Computed values

- YScGaN3 [P3m1], (0001) plane strained biaxially by -3.6%: GGA-PBE theoretical electronic band gap 0.63 eV